First-principles data

r2SCAN meta-GGA gives orthorhombic AuAg24Sr7F48 (Cmm2, #35) (remark: the magnetic order is undecided) a net magnetic moment of 0.1 μB/atom.
r2SCAN meta-GGA gives trigonal In4Zr5C4 (P-3m1, #164) a net magnetic moment of 0.0 μB/atom.